Computed values

Q: What does HSE06 ΔSCF on r2SCAN geometries give for a B–B defect pair (B(N)–B(N)) in h-boron nitride (at the measured lattice, charge 0, atom: N with 3 B at 1.39 to 1.42 Å, 2.5 Å from the defect) (remark: such values missed their lab check)?
A: The core-level N 1s binding-energy shift (relative to the perfect crystal) is -0.77 eV.

Q: What does HSE06 ΔSCF on r2SCAN+rVV10 geometries give for an N atom (in C4H13N2OZr; bonded to 2 C and Zr, and to Ga of the surface) of the adsorbed product of the step O-Zr(NMe2)3* + H2O → O-Zr(NMe2)2(OH)* + HNMe2 (earlier: Zr(NMe2)4 binds at O-H and loses NMe2 as HNMe2) on a-InGaZnO4 (6.9 OH/nm²) (surface concentration Γ = 0.86 nm⁻²) (remark: not checked against measurements; one small patch, and a learned potential made the glass; the surface is metastable, as it has a lower form; the product may have lower forms)?
A: The core-level N 1s binding-energy shift (relative to N bonded to 2 C and Zr in gaseous Zr(NMe2)4) is 0.79 eV.

Task: estimate the r2SCAN ΔSCF on r2SCAN+rVV10 geometries result for an N atom (bonded to 2 C, and to Si of the surface) of intact adsorbed pyridine on F-terminated Si(111) (one F per top-layer Si atom) (surface concentration Γ = 0.87 nm⁻²) (remark: not checked against measurements; an idealized termination).
Answer: core-level N 1s binding-energy shift (relative to N bonded to 2 C in gaseous pyridine) 2.42 eV, initial-state part of the N 1s shift (relative to N bonded to 2 C in gaseous pyridine) 4.35 eV and final-state (screening) part of the N 1s shift (relative to N bonded to 2 C in gaseous pyridine) -1.93 eV

Q: What does r2SCAN ΔSCF on r2SCAN+rVV10 geometries give for an N atom (bonded to 2 C and W, and to Mg of the surface; one of 2 alike) of intact adsorbed W(NtBu)2(NMe2)2 on clean MgO(100) (surface concentration Γ = 0.57 nm⁻²) (remark: not checked against measurements)?
A: The core-level N 1s binding-energy shift (relative to N bonded to 2 C and W in gaseous W(NtBu)2(NMe2)2) is -0.93 eV, the initial-state part of the N 1s shift (relative to N bonded to 2 C and W in gaseous W(NtBu)2(NMe2)2) is -0.38 eV and the final-state (screening) part of the N 1s shift (relative to N bonded to 2 C and W in gaseous W(NtBu)2(NMe2)2) is -0.55 eV.

Q: What does HSE06 ΔSCF on r2SCAN+rVV10 geometries give for an N atom (bonded to 2 C and Hf, and to Ga of the surface; N-C 1.47 to 1.48 Å, N-Hf 2.52 Å, N-surface Ga 1.94 Å; one of 2 alike) of intact adsorbed Hf(NMe2)4 on clean (010) surface of β-Ga2O3 (surface concentration Γ = 0.73 nm⁻²) (remark: not checked against measurements; the surface is metastable, as it has a lower form; partly dissociated, with a bond stretched by over 18%; a bond of the surface opens)?
A: The core-level N 1s binding-energy shift (relative to N bonded to 2 C and Hf in gaseous Hf(NMe2)4) is 1.49 eV.

Task: estimate the r2SCAN ΔSCF on r2SCAN+rVV10 geometries result for an N atom (in F2N; bonded to 2 F, and to Pd of the surface) of reacted NF3 (split into F2N (on Pd) and F (on Pd)) on Pd(111) (clean surface) (surface concentration Γ = 0.95 nm⁻²) (remark: not checked against measurements; other products may be lower).
Answer: core-level N 1s binding-energy shift (relative to N bonded to 3 F in gaseous NF3, after adding the adsorbate-free surface's work function) -8.23 eV, initial-state part of the N 1s shift (relative to N bonded to 3 F in gaseous NF3, after adding the adsorbate-free surface's work function) -2.88 eV and final-state (screening) part of the N 1s shift (relative to N bonded to 3 F in gaseous NF3, after adding the adsorbate-free surface's work function) -5.35 eV

Q: What does r2SCAN ΔSCF on r2SCAN+rVV10 geometries give for an N atom (in C6H18N3Sn; bonded to 2 C and Sn, and to In of the surface; one of 2 alike) of the adsorbed product of the step O-H* + Sn(NMe2)4 → O-Sn(NMe2)3* + HNMe2 on hydroxylated bixbyite In2O3(111), with 3.4 bridging OH per nm² (coverage 0.56 per nm²) (remark: not checked against measurements; the product may have lower forms)?
A: The core-level N 1s binding-energy shift (relative to N bonded to 2 C and Sn in gaseous Sn(NMe2)4) is -0.25 eV, the initial-state part of the N 1s shift (relative to N bonded to 2 C and Sn in gaseous Sn(NMe2)4) is 1.08 eV and the final-state (screening) part of the N 1s shift (relative to N bonded to 2 C and Sn in gaseous Sn(NMe2)4) is -1.33 eV.

Q: What does r2SCAN ΔSCF on HSE06 geometries give for an N atom (bonded to 1 N at 1.65 Å, 2 Si at 1.75 to 1.86 Å and 1 Ga at 2.10 Å; 3.4 Å from the defect's centre; 1.3 Å into the amorphous Si3N4 from the interface at the metal face (0001) of Al0.25Ga0.75N) at an N dangling bond (backed by two Si and one Al) with Se in place of the N (charge +2; 1.4 Å into the amorphous Si3N4 from the interface at the metal face (0001) of Al0.25Ga0.75N) in a stack of Si3N4 on polar Al0.25Ga0.75N surfaces (remark: atoms' shifts narrowly missed their lab check; one small model of the interface; includes a wider rearrangement of the stack; its carriers may lie in a trap of the stack's own; a bond of the stack has broken; a final state kept from drawing electrons into an empty level)?
A: The core-level N 1s binding-energy shift (relative to the same atom without the defect) is 3.05 eV.

Q: What does PBEsol ΔSCF on r2SCAN+rVV10 geometries give for an N atom (bonded to 2 C and Hf, and to Ta of the surface; N-C 1.47 to 1.49 Å, N-Hf 2.28 Å, N-surface Ta 2.32 Å; one of 2 alike) of intact adsorbed Hf(NEtMe)4 on clean c-TaN(100) with a distorted structure (surface concentration Γ = 0.65 nm⁻²) (remark: not checked against measurements; the thin slab distorts; the surface is metastable, as it has a lower form; the slab is probably too thin, so it may be 0.4 eV off; the hole is probably overscreened in this small cell)?
A: The core-level N 1s binding-energy shift (relative to N bonded to 2 C and Hf in gaseous Hf(NEtMe)4, after adding the adsorbate-free surface's work function) is -0.22 eV.

Task: estimate the PBEsol ΔSCF on r2SCAN+rVV10 geometries result for an N atom (bonded to N) of intact adsorbed N2O on am-HfO2 with a surface F concentration of 6.7 at./nm² (surface concentration Γ = 0.84 nm⁻²) (remark: not checked against measurements; one small patch, and a learned potential made the glass; the surface is metastable, as it has a lower form; less sure, as electrons probably drifted into a level that the hole pulls down).
Answer: core-level N 1s binding-energy shift (relative to N bonded to N in gaseous N2O) -0.46 eV

Task: estimate the HSE06 ΔSCF on r2SCAN+rVV10 geometries result for an N atom (in C6H19N3OTa; bonded to 2 C and Ta) of the adsorbed product of the step O-Ta(NMe2)4* + H2O → O-Ta(NMe2)3(OH)* + HNMe2 (earlier: Ta(NMe2)5 binds at O-H and loses NMe2 as HNMe2) on hydroxylated hexagonal La2O3(0001), with 10.0 OH per nm² (coverage 0.83 per nm²) (remark: not checked against measurements; one of several forms of this termination; the surface is metastable, as it has a lower form; the product may have lower forms; a little less sure, as it converged slowly).
Answer: core-level N 1s binding-energy shift (relative to N bonded to 2 C and Ta in gaseous Ta(NMe2)5, a mean over 5 such atoms) -2.03 eV

Task: estimate the r2SCAN ΔSCF on r2SCAN+rVV10 geometries result for an N atom (bonded to 2 C and Si, and to Ga of the surface) of intact adsorbed SiH3(NiPr2) on clean GaN(10-10) (surface concentration Γ = 1.01 nm⁻²) (remark: not checked against measurements; at best metastable, as a reacted form is lower).
Answer: core-level N 1s binding-energy shift (relative to N bonded to 2 C and Si in gaseous SiH3(NiPr2)) 0.93 eV, initial-state part of the N 1s shift (relative to N bonded to 2 C and Si in gaseous SiH3(NiPr2)) 2.70 eV and final-state (screening) part of the N 1s shift (relative to N bonded to 2 C and Si in gaseous SiH3(NiPr2)) -1.77 eV

Q: What does all-electron r2SCAN ΔSCF on r2SCAN+rVV10 geometries give for an N atom (bonded to 3 C and Al) of gaseous trihydrido(trimethylamine)aluminium (AlH3(NMe3)) (isolated-molecule calculation) (remark: its lab check passed, but lacked some of these elements)?
A: The core-level N 1s binding-energy shift (relative to N bonded to 3 H in gaseous NH3) is 1.06 eV.

Q: What does HSE06 ΔSCF on r2SCAN+rVV10 geometries give for an N atom (in C8H25HfN4; bonded to H, 2 C and Hf) of reacted Hf(NMe2)4 (split into C6H18HfN3 (on O) and C2H7N (with H from the slab, with no bond to the surface)) on AlN(10-10) with one OH on each surface Al atom and one H on each surface N atom (surface concentration Γ = 1.08 nm⁻²) (remark: not checked against measurements; the surface is metastable, as it has a lower form; other products may be lower)?
A: The core-level N 1s binding-energy shift (relative to N bonded to 2 C and Hf in gaseous Hf(NMe2)4) is 1.26 eV.

Task: estimate the PBEsol ΔSCF on HSE06 geometries result for an N atom (bonded to 2 Al at 1.89 to 2.15 Å and 2 Ga at 1.94 to 1.96 Å; 3.2 Å from the defect's centre; 0.8 Å into the Al0.25Ga0.75N from the interface at the N face (000-1) of Al0.25Ga0.75N) at an N dangling bond (backed by three Al) (charge 0; spin moment 1 μB; 1.3 Å into the Al0.25Ga0.75N from the interface at the N face (000-1) of Al0.25Ga0.75N) in a stack of Al2O3 on Al0.25Ga0.75N(0001) (remark: atoms' shifts narrowly missed their lab check; one small model of the interface; the glass has partly ordered; the mean of any spin-split line).
Answer: core-level N 1s binding-energy shift (relative to the mean line inside the Al0.25Ga0.75N without the defect) -0.41 eV

Q: What does HSE06 ΔSCF on r2SCAN+rVV10 geometries give for an N atom (in FN; bonded to F, and to Si and Ge of the surface) of reacted NF3 (split into FN (on Ge and Si), F (on Si) and F (on Ge)) on Cl-terminated Si0.5Ge0.5(100)-(2×1) (one Cl per dimer atom) (surface concentration Γ = 0.82 nm⁻²) (remark: not checked against measurements; one random arrangement of the alloy; other products may be lower; less sure, as electrons probably drifted into a level that the hole pulls down)?
A: The core-level N 1s binding-energy shift (relative to N bonded to 3 F in gaseous NF3) is -9.52 eV.

Q: What does HSE06 ΔSCF give for an N atom (bonded to 2 Si at 1.65 to 1.66 Å with an angle of 142°; 3.3 Å from the defect's centre; 2.1 Å into the amorphous Si3N4 from the interface at the N face (000-1) of GaN) at an N vacancy (charge +1; 5.3 Å into the amorphous Si3N4 from the interface at the N face (000-1) of GaN) in a stack of Si3N4 on polar GaN surfaces (remark: atoms' shifts narrowly missed their lab check; one small model of the interface; includes a wider rearrangement of the stack; atoms move off their sites; a bond of the stack has broken)?
A: The core-level N 1s binding-energy shift (relative to the same atom without the defect) is -2.13 eV.

Q: What does HSE06 ΔSCF give for an N atom (bonded to 3 Si at 1.65 to 1.78 Å; 2.8 Å from the defect's centre; 3.7 Å into the amorphous Si3N4 from the other interface) at an N vacancy (charge +1; 4.3 Å into the amorphous Si3N4 from the interface) in a stack of Si(001)–Si3N4 interface (remark: atoms' shifts narrowly missed their lab check; one small model of the interface)?
A: The core-level N 1s binding-energy shift (relative to the mean line inside the amorphous Si3N4 without the defect) is 1.50 eV.

Q: What does PBEsol ΔSCF on r2SCAN geometries give for an Al–N defect pair (Al(Zn)–N(Se)) in zincblende zinc(II) selenide (charge 0, atom: N with 1 Al at 1.85 Å and 3 Zn at 2.02 Å, part of the defect) (remark: such values missed their lab check)?
A: The core-level N 1s binding-energy shift (relative to N on Se's site at charge -1) is 0.65 eV.

Q: What does HSE06 ΔSCF on r2SCAN+rVV10 geometries give for an N atom (bonded to H and 2 C, and to Si of the surface) of intact adsorbed HNMe2 on amorphous SiO2 with 4.1 F per nm² (coverage 0.69 per nm²) (remark: not checked against measurements; one small patch, and a learned potential made the glass; the surface is metastable, as it has a lower form)?
A: The core-level N 1s binding-energy shift (relative to N bonded to H and 2 C in gaseous HNMe2) is 2.15 eV.

Q: What does RPBE ΔSCF on r2SCAN+rVV10 geometries give for an N atom (bonded to 2 C and Hf, and to Mo of the surface) of intact adsorbed HfCp(NMe2)3 on bare Mo(110) (coverage 0.89 per nm²) (remark: not checked against measurements; partly dissociated, with a bond stretched by over 18%)?
A: The core-level N 1s binding-energy shift (relative to N bonded to 2 C and Hf in gaseous HfCp(NMe2)3, a mean over 3 such atoms, after adding the adsorbate-free surface's work function) is 0.13 eV.

Task: estimate the PBEsol ΔSCF on r2SCAN+rVV10 geometries result for an N atom (bonded to 2 C and Zr, and to Si of the surface; one of 2 alike) of intact adsorbed Zr(NEtMe)4 on NiSi(010) (clean surface, Pnma indexing, b = shortest axis) (surface concentration Γ = 0.44 nm⁻²) (remark: not checked against measurements; the thin slab distorts; the surface is metastable, as it has a lower form; partly dissociated, with a bond stretched by over 18%).
Answer: core-level N 1s binding-energy shift (relative to N bonded to 2 C and Zr in gaseous Zr(NEtMe)4, after adding the adsorbate-free surface's work function) 0.94 eV

Task: estimate the r2SCAN ΔSCF on r2SCAN+rVV10 geometries result for an N atom (in C4H10N; bonded to 2 C, and to Si and Ti of the surface) of reacted Ta(NtBu)(NEt2)3 (split into C12H29N3Ta (on Si and Ti) and C4H10N (on Si and Ti)) on TiSi2(001) (Strukturbericht C54, clean surface) (surface concentration Γ = 0.64 nm⁻²) (remark: not checked against measurements; the thin slab distorts; the surface is metastable, as it has a lower form; other products may be lower).
Answer: core-level N 1s binding-energy shift (relative to N bonded to 2 C and Ta in gaseous Ta(NtBu)(NEt2)3, after adding the adsorbate-free surface's work function) -0.44 eV

Task: estimate the HSE06 ΔSCF result for an N atom (bonded to 1 H at 1.01 Å and 3 Ga at 1.95 to 1.96 Å; bonded to the added H; 6.4 Å into the GaN from the interface at the N face (000-1) of GaN) at interstitial H (charge +1; 5.4 Å into the GaN from the interface at the N face (000-1) of GaN) in a stack of Al2SiO5/GaN(0001) stack (remark: atoms' shifts narrowly missed their lab check; one small model of the interface).
Answer: core-level N 1s binding-energy shift (relative to the same atom without the defect) 1.27 eV